diamond cubic Si (Fd-3m), S on Si's site next to a vacancy of Si, net spin 1 μB at charge +1 and 0 μB at charge 0 | DFT-r2SCAN (remark: the spin is unsure; a lower electronic state was found; the carrier changes its orbital on the way; such barriers missed their lab check, and real ones can be far lower) | ΔE_b for e⁻ capture (Marcus), initial charge state +1 0.03 eV | hole capture barrier from Marcus theory (initial charge state 0) 0.02 eV
monoclinic HfO₂ (No. 14), V_O–In_Hf center, O site type: 3 × Hf at mean 2.08 Å, spin polarization 0 μB at q = -1 and 1 μB at q = -2 | DFT-HSE06 (remark: from an extrapolated curve; such barriers missed their lab check, and real ones can be far lower) | ΔE_b for e⁻ capture (Marcus), initial charge state -1 0.11 eV
wurtzite GaN (P63mc), B on Ga's site next to a vacancy of Ga, net spin 3 μB at charge 0 and 2 μB at charge -1, in a metastable form at charge -1 | HISS (remark: the spin is unsure; such barriers missed their lab check, and real ones can be far lower) | ΔE_b for e⁻ capture (Marcus), initial charge state 0 0.77 eV | hole capture barrier from Marcus theory (initial charge state -1) 0.48 eV
α-quartz SiO₂, P_O, spin magnetic moments of 1 and 2 μB in charge states +2 and +1, respectively, metastable in charge state +2 | DFT-r2SCAN (remark: it has rearranged away from the named sites; the spin is unsure; a lower electronic state was found; one vibration describes it poorly; from an extrapolated curve; such barriers missed their lab check, and real ones can be far lower) | ΔE_b for e⁻ capture (Marcus), initial charge state +2 1.23 eV | hole capture barrier from Marcus theory (initial charge state +1) 0.34 eV
4H-SiC (P63mc), interstitial Rh, net spin 2 μB at charge +1 and 1 μB at charge 0, in a metastable form at charge +1 | HISS (remark: such barriers missed their lab check, and real ones can be far lower) | hole capture barrier from Marcus theory (initial charge state 0) 0.11 eV